{"formula": "Li₃TlPa₄S₁₂", "sg": "Im3̄, cubic", "xc": "r²SCAN", "average QTAIM charge of Li [e]": 0.92, "average QTAIM charge of Tl [e]": 0.67, "average QTAIM charge of Pa [e]": 2.37, "average QTAIM charge of S [e]": -1.08}